Within r2SCAN, PdAu3In3Sn3 (P3m1) (remark: doubtful) is found to have a density of states within about 0.4 eV of the Fermi energy of 0.309 states/eV per atom.